Simulation summary

Task: estimate the WC result for paramontroseite vanadium dioxide [No. 62].
Answer: mean density of states in a window of roughly ±0.4 eV centred on EF 0.484 states/eV per atom, electron spin polarization in an energy window around EF 93.53 % and largest on-site spin moment 1.008 Bohr magnetons

Q: What does DFT-HSE06 give for Al4Cu2Ti3 [No. 12]?
A: The mean density of states in a window of roughly ±0.2 eV centred on EF is 0.407 states/eV per atom.

Q: What does DFT-r2SCAN give for Sn at the Sb position (Sn_Sb) in HfNb2Sb [No. 63] (12.5% Sn)?
A: The mean density of states in a window of roughly ±0.4 eV centred on EF is 0.679 states/eV per atom.

Task: estimate the GAM result for a neutral Ti antisite on the Sr site (Ti_Sr) (site 2 of 2) in NbO9Sr3Ti2 [No. 164] (30-atom cell).
Answer: mean density of states in a window of roughly ±0.4 eV centred on EF 0.276 states/eV per atom

Q: What does optPBE-vdW give for the (0001) facet of CmCl3 [No. 176] (10.3 Å film)?
A: The VBM depth below vacuum is 6.70 eV.

Task: estimate the DFT-r2SCAN result for a neutral Zr antisite on the Te site (Zr_Te) (next to 4 Zr) in a sheet of zirconium tritelluride (ZrTe3) (32-atom cell).
Answer: vertical distance between the top and bottom atoms 6.804 angstrom, mean outward relaxation of the nearest neighbours around the defect 0.200 angstrom and max. displacement of host atoms 0.267 angstrom

Task: estimate the DFT-r2SCAN result for La4CoBi2 [I4/mmm].
Answer: formation energy per atom -0.79 eV atom⁻¹

Task: estimate the vdW-DF result for the (001) facet of AlPd8 [No. 139] (7.7 Å film).
Answer: vacuum work function 4.91 eV

Task: estimate the DFT-PBEsol result for the (111) facet of selenium (Se) [No. 221] (9.7 Å film) (remark: doubtful).
Answer: mean density of states in a window of roughly ±0.2 eV centred on EF 0.418 states/eV per atom

Q: What does HSE12s give for a sheet of W2SeTe3 [P21/m] (1 layer) (remark: doubtful)?
A: The VBM depth below vacuum is 5.23 eV.

Task: estimate the DFT-PBEsol result for Ge3Zr5 [No. 193].
Answer: mean density of states in a window of roughly ±0.4 eV centred on EF 0.535 states/eV per atom

Task: estimate the DFT-PBEsol result for Cu2HgSnSeTe3 [Cm].
Answer: atomic volume 28.1 Å³ per atom